Simulation summary

With r2SCAN, we obtain for MgV2F12 (space group I-42d) a total magnetic moment per atom of 0.00 μB per atom.

With r2SCAN-L, we obtain for MnMoP2 (space group P63/mmc) a total magnetic moment per atom of 0.53 μB per atom.